[GGA-PBE] GeS₂, 2D sheet, +1.6% biaxial strain in its plane: mean distance to the nearest neighbour = 2.276 Å, height between the outermost atoms = 2.827 Å, shortest distance from S to its first shell of neighbours = 2.276 Å, longest distance from S to its first shell of neighbours = 2.276 Å
[GGA-PBEsol] NaNbCl₆, 2D sheet, +3% biaxial strain in its plane: mean distance to the nearest neighbour = 2.411 Å
[DFT-LDA] NbSSe, 2D sheet: mean distance to the nearest neighbour = 2.481 Å, height between the outermost atoms = 3.199 Å, lattice constant a = 3.335 Å, mean distance from the Nb site to its 6 nearest neighbours = 2.505 Å
[r²SCAN] monoclinic ordered AlP₀.₂As₀.₈ (space group Cm), on the lattice of Ga5PAs4: mean distance to the nearest neighbour = 2.419 Å, mean distance from the Al site to its 4 nearest neighbours = 2.435 Å